## Al2O3(0001) (α phase, clean surface), Cl atom (in Cl2HSi; bonded to Si, and to Al of the surface; one of 2 alike) of reacted SiHCl3 (split into Cl2HSi (on Al and O) and Cl (on Al)), adsorbate coverage of 0.73 per nm²
PBEsol ΔSCF on r²SCAN+rVV10 geometries results
remark: not checked against measurements; other products may be lower
Cl 2p3/2 BE shift (reference: Cl attached to Si in SiHCl3 vapor): -0.73 eV

## SiO2(101) (α-cristobalite, single SiOH: 4.9 nm⁻²), Cl atom (in Cl4W; bonded to W; Cl-W 2.29 Å; one of 2 alike) of the adsorbed product of the step O-H* + WCl5 → O-WCl4* + HCl, adsorbate coverage of 0.61 per nm²
HSE06 ΔSCF on r²SCAN+rVV10 geometries results
remark: not checked against measurements; the product may have lower forms
Cl 2p3/2 BE shift (reference: Cl attached to H in HCl vapor): -2.45 eV

## bare Mo(110) slab, Cl atom (bonded to 3 Mo of the surface) of the adsorbed product of the step HfCl4 → HfCl3* + Cl*, adsorbate coverage of 0.89 per nm²
PBEsol ΔSCF on r²SCAN+rVV10 geometries results
remark: not checked against measurements; the product may have lower forms
BE(Cl 2p3/2) + Φ(adsorbate-free surface) − BE(Cl 2p3/2, Cl bonded to Hf in HfCl4 gas): -1.94 eV

## OH-terminated m-HfO2(-111) (terminal OH: 2.3 nm⁻², bridging OH: 2.3 nm⁻²), Cl atom (bonded to Ti, and to Hf of the surface; one of 2 alike) of intact adsorbed TiCl4, adsorbate coverage of 0.76 per nm²
HSE06 ΔSCF on r²SCAN+rVV10 geometries results
remark: not checked against measurements; a bond of the surface opens
Cl 2p3/2 BE shift (reference: Cl attached to Ti in TiCl4 vapor): -2.14 eV

## bare (110) face of NiAl, Cl atom (bonded to Al of the surface; one of 4 alike) of intact adsorbed SnCl4, adsorbate coverage of 1.08 per nm²
PBEsol ΔSCF on r²SCAN+rVV10 geometries results
remark: not checked against measurements; partly dissociated, with a bond stretched by over 18%; at best metastable, as a reacted form is lower
BE(Cl 2p3/2) + Φ(adsorbate-free surface) − BE(Cl 2p3/2, Cl bonded to Sn in SnCl4 gas): -3.29 eV

## clean (-111) face of ZrO2 in the monoclinic phase, Cl atom (in AlCl2; bonded to Al, and to Zr of the surface) of reacted AlCl3 (split into AlCl2 (on O and Zr) and Cl (on Zr)), adsorbate coverage of 0.75 per nm²
HSE06 ΔSCF on r²SCAN+rVV10 geometries results
remark: not checked against measurements; other products may be lower
Cl 2p3/2 BE shift (reference: Cl attached to Al in AlCl3 vapor): -2.12 eV

## (0001) surface of AlN with three fluorine atoms for every four outermost aluminum atoms, Cl atom (bonded to Al of the surface; accepting an H bond from F) of reacted HCl (split into Cl (on Al) and H (on F)), adsorbate coverage of 1.00 per nm²
HSE06 ΔSCF on r²SCAN+rVV10 geometries results
remark: not checked against measurements; the slab has an unscreened polarization field; other products may be lower
Cl 2p3/2 BE shift (reference: Cl attached to H in HCl vapor): -1.71 eV

## bare Rh(111) slab, Cl atom (bonded to Mo, and to Rh of the surface) of intact adsorbed MoO2Cl2, adsorbate coverage of 1.01 per nm²
PBEsol ΔSCF on r²SCAN+rVV10 geometries results
remark: not checked against measurements; at best metastable, as a reacted form is lower
BE(Cl 2p3/2) + Φ(adsorbate-free surface) − BE(Cl 2p3/2, Cl bonded to Mo in MoO2Cl2 gas): -2.64 eV

## bare Al(111) slab, Cl atom (bonded to Al of the surface; Cl-surface Al 2.09 Å) of the adsorbed product of the step MoO2Cl* → MoO2* + Cl* (earlier: MoO2Cl2 dissociates at its bond to Cl), adsorbate coverage of 0.91 per nm²
RPBE ΔSCF on r²SCAN+rVV10 geometries results
remark: not checked against measurements; the product may have lower forms
BE(Cl 2p3/2) + Φ(adsorbate-free surface) − BE(Cl 2p3/2, Cl bonded to Mo in MoO2Cl2 gas): -3.23 eV

## chlorine-passivated Si(100)-2×1 surface with a single Cl on every dimer atom, Cl atom (bonded to Si of the surface; Cl-surface Si 2.07 Å) of reacted Cl2 (split into 2 × Cl (on Si)), adsorbate coverage of 0.85 per nm²
r²SCAN ΔSCF on r²SCAN+rVV10 geometries results
remark: not checked against measurements; other products may be lower
Cl 2p3/2 core-level shift with respect to Cl bound to another Cl in gaseous Cl2: -2.98 eV
initial-state component of the Cl 2p3/2 binding-energy shift with respect to Cl bonded to one other Cl in the free Cl2 molecule: -0.22 eV
final-state effect on the chlorine 2p3/2 core-level shift from chlorine bonded to another Cl atom in an isolated Cl2 molecule: -2.76 eV

## Ru(0001), with a quarter layer of O in hcp hollows (2×2), Cl atom (in C2H6ClSi; bonded to Si, and to Ru of the surface) of reacted SiMe2Cl2 (split into C2H6ClSi (on O and Ru) and Cl (on Ru)), coverage 0.99 per nm²
PBEsol ΔSCF on r²SCAN+rVV10 geometries results
remark: not checked against measurements; other products may be lower
core-level Cl 2p3/2 binding-energy shift (relative to Cl bonded to Si in gaseous SiMe2Cl2, after adding the adsorbate-free surface's work function): -0.99 eV

## bare GaAs(110), Cl atom (bonded to Ga of the surface) of the adsorbed product of the step HfCl4 → HfCl3* + Cl*, coverage 0.74 per nm²
HSE06 ΔSCF on r²SCAN+rVV10 geometries results
remark: not checked against measurements; the product may have lower forms
Cl 2p3/2 BE shift (reference: Cl attached to Hf in HfCl4 vapor): -3.33 eV